When the B–Ar pair (neutral atoms, isolated) (different orbitals for different spins, lowest state found) is calculated with scalar-relativistic r2SCAN, the S² expectation value at an internuclear distance of 0.07 Å is 8.75, the S² expectation value at an internuclear distance of 0.1 Å is 3.76, the S² expectation value at an internuclear distance of 0.125 Å is 3.75, the S² expectation value at an internuclear distance of 0.15 Å is 3.75, the S² expectation value at an internuclear distance of 0.2 Å is 3.75 and the S² expectation value at an internuclear distance of 0.25 Å is 3.75.
We ran RPBE//PBE0-D3(BJ) on the gas-phase reaction Ir(EtCp)(chd) → Ir(EtCp) + chd (chd: 1,3-cyclohexadiene) (remark: not checked against measurements) and found that its enthalpy change for the reaction at 298 K is 375.9 kJ/mol.
We ran transition-state theory on r2SCAN+rVV10 on the reaction Ta-O + H2O → Ta-OH + H-O of one molecule with one Ta-O bond in Ta2O5 glass (one bond selected for low ETS, r = 1.85 Å, CN(attacked Ta) = 5 O, CN(leaving O) = 2 Ta, θ(Ta–O–Ta) = 134°) (remark: not checked against measurements; a learned potential made the glass; other bonds change too; the search is unsure in glasses with a metal; the attacked bond doesn't fully break; a higher saddle may lie on the way; no tunnelling or back reaction) and found that its base-10 logarithm of the unimolecular rate constant in s⁻¹ for reaction of the pre-reactive complex at 400 °C is 8.4, its base-10 logarithm of the per-bond reaction rate in s⁻¹ under equilibrium with the gas phase (p = 1 bar, T = 400 °C) is 7.2, its base-10 logarithm of the unimolecular rate constant in s⁻¹ for reaction of the pre-reactive complex at 900 °C is 10.4 and its base-10 logarithm of the per-bond reaction rate in s⁻¹ under equilibrium with the gas phase (p = 1 bar, T = 900 °C) is 6.1.
We ran PBEsol on the band of the rock of GeH3 bonded to Ge (2 modes per cell) at the reacting site before the step GeH3* → GeH* + H2(g) (at the two atoms of one dimer (Ge-GeH3 and Ge-H)) on Ge(001)-2×1 with all other surface sites capped by H (cell area 2.6 nm²) (remark: not checked against measurements; rough, from few k-points) and found that its per-cell infrared absorption intensity summed over x and y in the surface plane is 37 km/mol.
We ran RPBE//rev-vdW-DF2 on the reaction C2H6* → 2 CH3* on Mo/N-terminated β-Mo2N(001) and found that its TS energy vs. gas-phase reactant is 2.90 eV.
We ran RPBE on S substituting for Ni at the Σ5 (310)[001] symmetric tilt grain boundary in fluorite NiSi2 (one solute atom per 0.92 nm²) (remark: not checked against measurements; the fracture surfaces are metastable; the cut leaves faces that lie above the crystal's plain ones) and found that its Rice-Wang change in cleavage work per impurity atom (negative when embrittling), impurity at its minimum-energy site on either cleaved surface is -2.23 eV.
When CH2CHCHCH2 adsorbed on Mo(110) is calculated with optB88-vdW//rev-vdW-DF2 (remark: the same calculation in rev-vdW-DF2 missed its lab check on binding energies), the harmonic-oscillator adsorption free energy at 10 Pa, 200 °C is -1.38 eV, the harmonic-oscillator adsorption free energy at 10 Pa, 300 °C is -1.09 eV and the harmonic-oscillator adsorption free energy at 10 Pa, 400 °C is -0.80 eV.
When a Zn atom (bonded to 4 O; 2.05 Å from the defect) at an O vacancy (charge +2; the missing O was bonded to 2 In, 1 Ga and 1 Zn; nearest metals Zn at 2.0 Å, Ga at 2.4 Å, In at 2.4 Å, In at 2.4 Å and Zn at 3.2 Å) in amorphous multicomponent oxide with In, Ga and Zn cations in a mole ratio of 2:1:2 is calculated with LAK on r2SCAN geometries (remark: such values missed their lab check; a learned potential made the glass; includes a lasting rearrangement of the glass), the ⁶⁷Zn quadrupolar coupling constant C_Q is 30.9 MHz.
We ran rev-vdW-DF2 on dissociation of adsorbed cyclo[C(CH2)CHCHCHCH] into cyclo[C(CH)CHCHCHCH]* and H* on Ru(0001) (remark: not checked against measurements) and found that its reaction energy for separately adsorbed reactants and products is 0.16 eV.
We ran HSE06 ΔSCF on r2SCAN+rVV10 geometries on a C atom (in C2H6AlO3; bonded to 2 H, O and Al) of the adsorbed product of the step O-AlMe2* + O3 → O-AlMe(CH2-OOOH)* (earlier: AlMe3 monomer binds at O-H and loses Me as CH4) on α-cristobalite SiO2(101) surface with 4.9 single silanol groups per nm² (θ = 0.61 nm⁻²) (remark: its lab check passed, but had no case like this; the product may have lower forms) and found that its carbon 1s ionisation energy referred to the adsorbate-free surface's vacuum level after calibration against a single measured line is 290.79 eV.
We ran r2SCAN+rVV10 on the band of the antisymmetric deformation of CH3 bonded to N (mixed with the antisymmetric deformation of CH3 bonded to C; scissor of CH2 bonded to C and N; 10 modes per cell) at the reacting site after the step Hf(NEtMe)4 → Hf(NEtMe)3* + NEtMe* on p(2×2) buckled-dimer reconstruction of clean Si(100) (cell area 1.2 nm²) (remark: not checked against measurements; this method's intensities are noisy on Si and Ge, and weak ones by twofold or more; the product may have lower forms) and found that its infrared intensity per cell for polarization perpendicular to the surface is 24 km/mol.
We ran PBEsol on the V adatom on Si-terminated C40 VSi2(10-11) (top atoms shifted to the lowest form found in the cut's own cell) (remark: the same calculation in r2SCAN missed its lab check on pure metals' adatoms; its lowest form is V on Si's site plus Si adatom; a lower path may exist; uses lower magnetic states in which it wasn't relaxed; this form of the face wouldn't be stable in equilibrium) and found that its activation energy for migration along [010] is 1.37 eV, its effective diffusion barrier along [010], formation energy plus migration barrier, stoichiometric crystal at 300 °C is 2.48 eV, its hopping barrier along [010] measured from the deepest metastable state on the hop path is 1.29 eV, its migration energy perpendicular to [010] is 1.41 eV, its E_f + Em, diffusion ⊥ [010], stoichiometric, 300 °C is 2.52 eV and its transition-state energy above the lowest-lying metastable state on the migration path across [010] is 1.41 eV.